Ni$_{2}$Pt$_{3}$Fe (P2/m, no. 10) (-0.8% biaxial strain in the (001) plane) was studied in DFT-PBEsol, where its largest Pt–ligand distance in the first coordination shell equals 2.707 Å and its strain perpendicular to the (001) plane equals 0.617 %.
Zn$_{2}$SSe (P3m1, no. 156) was studied in DFT-PBEsol, where its calculated smallest valence-to-conduction band gap at the same k-point equals 1.469 eV.
Within DFT-PBEsol, GaIn$_{5}$Sb$_{3}$As$_{3}$ (Cm, no. 8) is found to have a ρ$_{calc}$ of 5.638 g/cc, an average nearest-neighbour interatomic distance of 2.650 Å, a cell length a of 14.56 Å, a b of 4.412 Å, a length of lattice vector c of 12.49 Å and a β (conventional cell) of 115.1 °.
Within DFT-r2SCAN, Sn$_{4}$SiGeN$_{8}$ (Pm, no. 6) is found to have an atomic volume of 14.8 Å3/atom.